Task: estimate the r2SCAN+rVV10 result for Al$_2$Cl$_8$Mg (C2/c, #15).
Answer: Mg root mean square displacement (1D RMSD) at 0 K 0.065 Å, Al root mean square displacement (1D RMSD) at 0 K 0.059 Å and Cl root mean square displacement (1D RMSD) at 0 K 0.066 Å

Q: What does r²SCAN give for PtSbSi (Pbca, #61)?
A: The Pt root mean square displacement (1D RMSD) at 0 K is 0.028 Å, the Si root mean square displacement (1D RMSD) at 0 K is 0.046 Å and the Sb root mean square displacement (1D RMSD) at 0 K is 0.033 Å.

Q: What does r²SCAN give for La$_5$Sn$_3$ (P6$_3$/mcm, #193)?
A: The La root mean square displacement (1D RMSD) at 0 K is 0.042 Å and the Sn root mean square displacement (1D RMSD) at 0 K is 0.041 Å.

Q: What does r2SCAN+rVV10 give for ordered BaTe$_{0.2}$Se$_{0.8}$ (Immm, #71)?
A: The Ba root mean square displacement (1D RMSD) at 0 K is 0.041 Å, the Te root mean square displacement (1D RMSD) at 0 K is 0.041 Å and the Se root mean square displacement (1D RMSD) at 0 K is 0.047 Å.

Q: What does r²SCAN give for α-FeP4 (P21/c)?
A: The Fe root mean square displacement (1D RMSD) at 0 K is 0.034 Å and the P root mean square displacement (1D RMSD) at 0 K is 0.042 Å.

Q: What does r²SCAN give for chalcopyrite AlCuS$_2$ (I-42d, #122)?
A: The Cu root mean square displacement (1D RMSD) at 0 K is 0.053 Å, the Al root mean square displacement (1D RMSD) at 0 K is 0.051 Å and the S root mean square displacement (1D RMSD) at 0 K is 0.049 Å.

Q: What does r2SCAN+rVV10 give for AsMnRb (P4/nmm, #129)?
A: The Rb root mean square displacement (1D RMSD) at 0 K is 0.051 Å, the Mn root mean square displacement (1D RMSD) at 0 K is 0.048 Å and the As root mean square displacement (1D RMSD) at 0 K is 0.044 Å.

Task: estimate the r²SCAN result for FeSTe (Pmn2$_1$, #31).
Answer: Fe root mean square displacement (1D RMSD) at 0 K 0.037 Å, Te root mean square displacement (1D RMSD) at 0 K 0.031 Å and S root mean square displacement (1D RMSD) at 0 K 0.044 Å

Q: What does r2SCAN+U give for tavorite FFeLiO$_4$S?
A: The Li root mean square displacement (1D RMSD) at 0 K is 0.091 Å, the Fe root mean square displacement (1D RMSD) at 0 K is 0.045 Å, the S root mean square displacement (1D RMSD) at 0 K is 0.043 Å, the O root mean square displacement (1D RMSD) at 0 K is 0.064 Å and the F root mean square displacement (1D RMSD) at 0 K is 0.064 Å.

Task: estimate the r²SCAN result for C12A7 electride (Al$_7$Ca$_6$O$_{16}$).
Answer: Ca root mean square displacement (1D RMSD) at 0 K 0.048 Å, Al root mean square displacement (1D RMSD) at 0 K 0.043 Å and O root mean square displacement (1D RMSD) at 0 K 0.058 Å

Q: What does r²SCAN give for Cs4Mg3H10 (Cmce)?
A: The Cs root mean square displacement (1D RMSD) at 0 K is 0.049 Å, the Mg root mean square displacement (1D RMSD) at 0 K is 0.061 Å and the H root mean square displacement (1D RMSD) at 0 K is 0.154 Å.

Task: estimate the r2SCAN+rVV10 result for BaFSe$_2$Y (P4/mmm, #123).
Answer: Ba root mean square displacement (1D RMSD) at 0 K 0.048 Å, Y root mean square displacement (1D RMSD) at 0 K 0.037 Å, Se root mean square displacement (1D RMSD) at 0 K 0.050 Å and F root mean square displacement (1D RMSD) at 0 K 0.081 Å

Task: estimate the r²SCAN result for ordered Mg$_{0.5}$Hg$_{0.5}$S (Cm, #8).
Answer: Mg root mean square displacement (1D RMSD) at 0 K 0.062 Å, Hg root mean square displacement (1D RMSD) at 0 K 0.047 Å and S root mean square displacement (1D RMSD) at 0 K 0.055 Å

Task: estimate the r²SCAN result for La$_6$Ni$_6$P$_{17}$ (I-43m, #217).
Answer: La root mean square displacement (1D RMSD) at 0 K 0.036 Å, Ni root mean square displacement (1D RMSD) at 0 K 0.042 Å and P root mean square displacement (1D RMSD) at 0 K 0.047 Å

Q: What does r²SCAN give for marcasite-type FeSe$_2$ (Pnnm, #58)?
A: The Fe root mean square displacement (1D RMSD) at 0 K is 0.036 Å and the Se root mean square displacement (1D RMSD) at 0 K is 0.035 Å.

Q: What does r²SCAN give for InLa$_2$Ni$_2$ (P4/mbm, #127)?
A: The La root mean square displacement (1D RMSD) at 0 K is 0.039 Å, the Ni root mean square displacement (1D RMSD) at 0 K is 0.059 Å and the In root mean square displacement (1D RMSD) at 0 K is 0.044 Å.